* ZnAl3ZrN5 (P21): Boltzmann equation in the hybrid HSE06 proportion of lattice thermal conductivity due to interband phonon tunnelling at 300 K (Boltzmann transport, HSE06) 0.96 %, max-to-min anisotropy ratio of the phonon thermal conductivity at 300 K from HSE06 BTE calculations 1.20, HSE06 Boltzmann-transport lattice thermal conductivity κ$_{l}$ along the poorest-conducting direction at 300 K 23.63 W/(m·K), mean relative phonon linewidth at 300 K (BTE, HSE06) 0.62 %, Tr(κ$_{ph}$)/3 at 300 K at the HSE06 level 25.4 W/(m·K)
* chromium(II) fluoride (Pbcn, orthorhombic): Boltzmann equation in the hybrid HSE06 proportion of lattice thermal conductivity due to interband phonon tunnelling at 300 K (Boltzmann transport, HSE06) 8.04 %, HSE06 average phonon linewidth-to-frequency ratio at 300 K 3.2 %